Calculated properties

At the r2SCAN level, Rb2AlBiH2 (Imm2) shows a formation energy from the elements of -0.4 eV/atom.
According to r2SCAN, Ni2CuBe2Si (P-3m1) has a net spin moment of 0.0 μB/atom.
At the r2SCAN+rVV10 level, CsBrCl4 (P-1) shows a formation energy from the elements of -1.0 eV/atom.
According to r2SCAN+rVV10, CsTl3I4 (Pm-3m) has a net spin moment of 0.0 μB/atom.